r2SCAN+rVV10 run on clean ruthenium (0001) surface, reaction [C2H5O]* + HfCl4 → Cl* + [C2H5O]HfCl3* at a full inhibitor layer of ethanol (bound by EtOH → C2H5O* + ½ H2; 5.7 per nm²), less one molecule per cell,, 1.57 nm² cell (remark: an unconfirmed saddle) finished: Bader charge of the reacting Ru atom at the transition state = 0.16 e, Bader charge of the reacting O atom at the transition state = -1.21 e, Bader charge of the reacting Hf atom at the transition state = 2.46 e, Bader charge of the reacting Cl atom at the transition state = -0.55 e
r2SCAN+rVV10 run on clean copper (111) surface, reaction RuO4 → RuO3* + O* at a full inhibitor layer of iodoethane (bound by EtI → C2H5* + I*; 2.7 per nm²), less one molecule per cell,, 1.48 nm² cell finished: Bader charge of the reacting Ru atom at the transition state = 1.45 e, Bader charge of the reacting O atom at the transition state = -1.02 e
r2SCAN+rVV10 run on clean platinum (111) surface, reaction Ru(tmm)(CO)3 → Ru(tmm)(CO)2* + CO* (Ru(tmm)(CO)3 = tricarbonyl(trimethylenemethane)ruthenium) at a full inhibitor layer of aniline (bound by aniline → aniline*; 1.8 per nm²), less one molecule per cell,, 1.67 nm² cell finished: Bader charge of the reacting Ru atom at the transition state = 0.69 e, Bader charge of the reacting C atom at the transition state = 1.01 e
r2SCAN+rVV10 run on native-oxide model for ruthenium consisting of a disordered RuO2 layer on Ru(0001) with 3.8 OH per square nanometre, reaction Hf(NMe2)4 → C8H23HfN4* + H* (by C-H scission; Hf(NMe2)4 = tetrakis(dimethylamido)hafnium), 1.57 nm² cell (remark: one patch of a glass that a learned potential made) finished: Bader charge of the reacting Ru atom at the transition state = 1.20 e, Bader charge of the reacting C atom at the transition state = 0.55 e, Bader charge of the reacting H atom at the transition state = -0.07 e
r2SCAN+rVV10 run on AlN(0001), with NH2 on three in four of the top Al atoms and NH3 on the rest, carrying the product of N-H* + Ru(EtCp)2 → N-Ru(EtCp)* + EtCpH, reaction Ru(EtCp)* + H2 → RuH* + EtCpH, 1.00 nm² cell (remark: the polar slab has an unscreened field; the precursor's own reaction is doubtful; the reference surface relaxed to a lower form) finished: Bader charge of the reacting Ru atom at the transition state = 0.91 e
r2SCAN+rVV10 run on amorphous HfO2 with 6.7 OH per nm², carrying the product of O-H* + RuO4 → O-RuO3(OH)*, reaction RuO3(OH)* + H2 → RuHO2(OH)2*, 1.19 nm² cell (remark: its electronic state is in doubt; one patch of a glass that a learned potential made; other bonds change too) finished: Bader charge of the reacting Ru atom at the transition state = 2.22 e, Bader charge of the reacting O atom at the transition state = -0.99 e